Simulation summary

compound	symmetry	system	theory	remark	result	lab value
TaAsO5	-	(100) film, about 10 Å thick (on the ordered crystal's own axes), with Se for the outermost O	LDA	-	electron affinity 4.97 eV	-
Mo₄S₅Se₂Te	-	neutral Mo vacancy (V_Mo) (next to 5 S and 1 Te) in a sheet, 36-atom cell	HSE06	doubtful: the run may have ended in a false, metastable or unconverged electronic or spin state	calculated largest gap near EF 0.572 eV; cell spin magnetic moment 0.000 μ_B; highest spin magnetic moment among all atomic sites 0.057 μ_B	-
trigonal Au₃C₆KN₆Ni	P312	-	HSE06	-	calculated largest gap near EF 3.383 eV; calculated E_gap (HOMO-LUMO) 3.383 eV; highest spin magnetic moment among all atomic sites 1.771 μ_B	-
orthorhombic Hg₃SeTe₄Zn₂	Imm2	-	LDA	-	calculated E_gap 0.00 eV	-
orthorhombic AuFrSe	Cmcm	(100) surface plane, 3.6 Å film	sX-LDA	-	ionization energy 4.37 eV	-
trigonal Mo₅Ta	P-3m1	-	BEEF-vdW	-	calculated E_gap 0.00 eV	-
Nb2Tl5S4Cl9	Immm	Sn substituting for Tl (6-fold site), 1 in 10	SevenNet-l3i5 (machine-learned potential)	-	ΔE_sub 0.31 eV	-
AgAu2I4	C2	-	r2SCAN	-	cell parameter a 8.879 angstrom; lattice parameter b 12.53 angstrom; lattice parameter c 6.280 angstrom; density ρ 6.780 g/cm³; avg. NN distance rNN 2.761 angstrom; mean interatomic distance between gold and its 4 nearest neighbouring atoms 2.757 angstrom	-
half-Heusler PtSbTm	-	(110) surface plane, 4.6 Å film	SevenNet-0 (machine-learned potential)	-	surface energy γ 0.93 J m-2	-
monoclinic BiGaSe₃	P2₁/m	(010) surface plane, 11.7 Å film	HSE06	-	surface energy γ 0.19 J m-2	-
tetragonal BrCsO₄	I4₁/amd	neutral Br vacancy (V_Br), 24-atom cell	DSH	-	calculated E_gap (HOMO-LUMO) 3.887 eV	-
hexagonal GeMn₂	P6₃/mmc	(10-10) surface plane, 7.1 Å film	PBEsol	-	avg. NN distance rNN 2.426 angstrom; film thickness (nucleus to nucleus) 6.385 angstrom; closest atom–atom distance 2.354 angstrom	-
MoSi2-type AlAu₂	I4/mmm	(101) surface plane, 9.3 Å film	HISS	-	calculated E_gap 0.00 eV	bulk AlAu2 (phase not stated): band gap 0 eV (metallic, no gap)
monoclinic Ge₅NbSi₃Ti₃	P2	neutral Ti vacancy (V_Ti) (next to 5 Ge, 2 Nb, 5 Si and 2 Ti), 36-atom cell, from the pure elements	MS-B86bl	doubtful: it includes the strain energy of another functional's geometry	E_f 3.77 eV	-
cubic AlH₆K₂Li	Fm-3m	neutral Li vacancy (V_Li), 40-atom cell, from the pure elements	PBEsol	-	E_f 2.70 eV	-
monoclinic Nb₂S₇Se₃Sn₃	Cm	-	HISS	-	calculated E_gap 0.41 eV	-
Ba4Bi2S	I4/mmm	-	LDA	-	calculated E_gap 0.40 eV	-
fergusonite lutetium niobate	C2/c	Gd-on-Lu substitution (Gd_Lu), 1 in 4	PBEsol+SOC	-	cell spin magnetic moment 6.954 μ_B; highest spin magnetic moment among all atomic sites 6.738 μ_B; max. abs. orbital moment on a single atom 0.015 μ_B	-
Hf6O	R-3	V substituting for Hf, 1 in 24	PET-OMAD-S (machine-learned potential)	-	ΔE_sub 0.97 eV	-
cubic GaRhRuZr	F-43m	(110) surface plane, 8.8 Å film	r2SCAN	-	avg. NN distance rNN 2.642 angstrom; film thickness (nucleus to nucleus) 6.805 angstrom; closest atom–atom distance 2.587 angstrom	-
hexagonal GdInPt₂	P6₃/mmc	(10-10) surface plane, 7.9 Å film	r2SCAN	-	calculated E_gap 0.00 eV	-
trigonal Hf₂S₃Se₃Zr	P31m	atomically thin sheet, 2 layers	r2SCAN+D3(BJ)	-	electron effective mass m* 0.45 m_e	-
orthorhombic IrO₈Ti₂W	Cmm2	neutral Ti vacancy (V_Ti) (site 2 of 2), 24-atom cell	PBEsol	doubtful: the cell isn't fully relaxed	DOS near EF (about ±0.4 eV) 0.370 states/eV per atom	-
tetragonal At₄Au₂Zn	I-42m	-	r2SCAN	-	electron effective mass m* 0.07 m_e	-
orthorhombic HNSr	Cmcm	-	LDA	-	hole effective mass (harmonic mean over directions) 0.510 m_e	-
trigonal Mg₂NiO₃	P-3m1	(11-20) surface plane, 4.5 Å film	HSE06	doubtful: the run may have ended in a false, metastable or unconverged electronic or spin state	magnetization M 0.22 μB/atom	-
rhombohedral zirconium(IV) nitride	R-3m	-	r2SCAN	-	calculated E_gap 1.38 eV	Zr3N4 (cubic Th3P4 type, I-43d): band gap 1.6 eV (direct; spectroscopy combined with theory, soft X-ray spectroscopy)
tetragonal Ag₄Ca₃Sr	P4/mmm	-	HSE06	doubtful: it includes the strain energy of another functional's geometry	formation energy from the elements -0.24 eV atom⁻¹	-
Mg2Zn4SeTe5	P3m1	neutral Zn-on-Mg antisite (site 1 of 2), 36-atom cell	HSE06	-	calculated largest gap near EF 1.759 eV; calculated E_gap (HOMO-LUMO) 1.759 eV	-
Na3TeH	Pm-3m	Sb substituting for Te, 1 in 8	r2SCAN+rVV10	-	cell spin magnetic moment 1 μ_B; highest spin magnetic moment among all atomic sites 0.514 μ_B	-
tetragonal Al₄Mo₂Sc	I4/mmm	-	r2SCAN	-	cell parameter a 6.606 angstrom; lattice parameter c 5.292 angstrom; density ρ 4.958 g/cm³; avg. NN distance rNN 2.644 angstrom; mean interatomic distance between aluminum and its 9 nearest neighbouring atoms 2.734 angstrom	-
monoclinic HfO₄Zn₂	C2/m	-	HSE06	-	cell parameter a 11.18 angstrom; lattice parameter b 3.258 angstrom; lattice parameter c 5.186 angstrom	-